First-principles data

crystal & system & functional & remark & impurity segregation energy with respect to a substitutional lattice site in bulk Al₃Sc (negative if bound) [eV] \\
\hline
silicon atom in place of aluminum at the Σ5 [001](310) symmetric tilt grain boundary in L12 Al₃Sc & solute swapped for an Al atom 2.4 Å from the plane of the boundary, one per 1.06 nm² of boundary area & DFT-r2SCAN & not checked against measurements & -0.19 \\